First-principles data

[r2SCAN+rVV10] α-cristobalite SiO2(101) with 4.9 single silanols per nm², band of the O-H stretch of weakly hydrogen-bonded OH bonded to Si (one mode per cell) at the reacting site after the step O-SiMe3* + SiH2Cl2 → O-SiH2Cl* + SiMe3Cl (earlier: SiMe3(NMe2) binds at O-H and loses NMe2 as HNMe2), 1.6 nm² cell (remark: the product may have lower forms): ⟨d⟩ of the stretching bonds = 0.965 Å, Cartesian IFC between the bonded atoms in the bond direction = 47.9 eV/Å², H-bond length d(H···Cl) = 2.54 Å